| Crystal | Symmetry | Case | Functional | Remark | Result |
|---|---|---|---|---|---|
| clean (-111)-oriented monoclinic ZrO2 surface | - | Cl atom (in Cl2Si; bonded to Si; one of 2 alike) of the adsorbed product of the step SiCl3* → SiCl2* + Cl* (earlier: Si2Cl6 dissociates at its bond to SiCl3; SiCl3 = trichlorosilyl), at a coverage of 0.75/nm² | PBEsol ΔSCF on r²SCAN+rVV10 geometries | its lab check passed, but had no case like this; the product may have lower forms | core-level Cl 2p3/2 binding energy (from the vacuum level of the adsorbate-free surface, calibrated to one measured line) 204.44 eV |
| reactant complex of the gas-phase abstraction SiH(N(CH3)2)3 + OH → SiH(N(CH2)(CH3))(N(CH3)2)2 + H2O | - | spin-1/2 state | ωB97M-V//ωB97X-D3(BJ) | not checked against measurements | enthalpy at 298 K relative to the separated reactants -25.4 kJ/mol |
| isolated Co adatom at the B-type step (triangular microfacet) on Ru(0001) | - | - | transition-state theory on PBEsol | the same calculation in r2SCAN+rVV10 missed its lab check on barriers | rate per path of hopping along the step's foot (25 °C) 1500 s⁻¹; rate per path of hopping along the step's foot (100 °C) 100000 s⁻¹; rate per path of hopping along the step's foot (250 °C) 1.3e+07 s⁻¹; rate per path of hopping along the step's foot (400 °C) 1.8e+08 s⁻¹ |
| monoclinic HfO2 | P21/c | Si on Hf's site next to Y on Hf's site, charge 0, spin 1/2, about C1 symmetry, nucleus: Hf with 7 O at 2.02 to 2.32 Å, 2.12 Å from the atom with the most spin | HSE06 | a lower, rearranged state exists; the isotropic part lacks core polarization | principal ¹⁷⁷Hf hyperfine value (smallest in size) -8.44 MHz; principal ¹⁷⁷Hf hyperfine value (middle in size) -10.2 MHz; principal ¹⁷⁷Hf hyperfine value (largest in size) -10.8 MHz |